Calculated properties

HSE06 predicts that tilasite (AsCaFMgO₄) has an energy of formation of -2.62 eV/atom. HSE06 gives Al₃AuZr₂ [R-3m, no. 166] an energy of formation of -0.68 eV/atom.